DFT results

tetragonal HfAsP [P4/nmm], scandium replacing hafnium, 1 out of 8
functional: r²SCAN
near-Fermi-level density of states (DOS, window half-width ≈ 0.4 eV): 0.313 states/eV per atom